Computed values

| Formula | Symmetry | Case | Method | Remark | Result |
|---|---|---|---|---|---|
| BaAgP3O9 | P212121 | - | DFT (r2SCAN) | - | electronic dielectric constant 2.67; ε0 − ε∞ 4.16; index of refraction (n) 1.63; birefringence 0.007; normal-incidence reflectance below the band gap 0.058; high-frequency polarizability α∞ 17.3 Å³ per formula unit |
| Pr4O4(PO4)Cl | Pmn21 | - | DFT (r2SCAN) | - | powder SHG coefficient 0.75 pm/V; largest nonlinear optical coefficient d with fundamental and second harmonic polarised in the same direction 1.16 pm/V; Miller's rule coefficient Δ 0.039 pm/V |
| LaBiAl₂O₆ | Imm2 | - | DFT (r2SCAN) | - | one-dimensional r.m.s. amplitude of vibration of lanthanum atoms at 0 K 0.033 Å; one-dimensional r.m.s. amplitude of vibration of bismuth atoms at 0 K 0.031 Å; one-dimensional r.m.s. amplitude of vibration of aluminum atoms at 0 K 0.042 Å; one-dimensional r.m.s. amplitude of vibration of oxygen atoms at 0 K 0.055 Å |
| KGdGeS4 | P21 | at 300 K | r²SCAN+rVV10 | - | 50% thermal conductivity accumulation frequency at 100 nm grain size 39 1/cm; 90% thermal conductivity accumulation frequency at 100 nm grain size 128 1/cm |
| BeZnSi₂As₄ | I4̄ | - | DFT (r2SCAN) | signs depend on the cell's orientation | NLO coefficient d14 -50.9 pm/V; NLO coefficient d31 -4.43 pm/V |
| Ta₂Te | P4/nmm | - | r²SCAN+rVV10 | - | first moment of the normalized tantalum partial phonon density of states 129 1/cm; first moment of the normalized tellurium partial phonon density of states 119 1/cm |
| InSbS₄ | P2/m | - | r²SCAN + spin-orbit coupling | The undoped crystal's own electrons and holes change the coefficient by 10 μV/K or more up to 10¹⁸ per cm³ at 600 K and up to 10¹⁹ at 900 K, and the second set's often at heavier doping and lower temperature too. Those values, of which some even have their sign reversed, hang on the gap, and on giving electrons and holes the same relaxation time. r2SCAN usually makes a gap too narrow. HSE06 gives these bands a gap of 1.13 eV | ni at 300 K 4e+14 per cm³; ni at 600 K 3.5e+17 per cm³; ni at 900 K 5e+18 per cm³ |
| K₂MgB₄N₄H₂₀ | I4₁/a | - | DFT (r2SCAN) | - | wavenumber of the most intense infrared band 2322 1/cm; infrared intensity IIR of the strongest IR-active phonon 2795 km/mol; sum of IR intensities 11698 km/mol; maximum polar LO phonon wavenumber 3499 1/cm |
| Sr₂Ni(SeO₃)₂Cl₂ | P2₁/c | - | r²SCAN+U | - | root mean square displacement (RMSD) of Se along the crystallographic a axis at 298 K 0.081 Å; r.m.s. amplitude of vibration of selenium parallel to the b axis at 298 K 0.095 Å; root-mean-square displacement of selenium along the c axis at 298 K 0.087 Å; root mean square displacement (RMSD) of Cl along the crystallographic a axis at 298 K 0.126 Å; r.m.s. amplitude of vibration of chlorine parallel to the b axis at 298 K 0.110 Å; root-mean-square displacement of chlorine along the c axis at 298 K 0.119 Å |
| NaSbP₂S₆ | P2₁ | - | DFT (r2SCAN) | - | wavenumber of the most intense infrared band 672 1/cm; infrared intensity IIR of the strongest IR-active phonon 449 km/mol; sum of IR intensities 3276 km/mol; maximum polar LO phonon wavenumber 686 1/cm |
| TiGeSb | P4/nmm | - | PBEsol + spin-orbit coupling | - | Tc using a Morel–Anderson pseudopotential μ* of 0.10 0.00 K; Tc using a Morel–Anderson pseudopotential μ* of 0.16 0.00 K |
| La2O2(O2) | Amm2 | - | DFT (r2SCAN) | - | static εr 16.3 |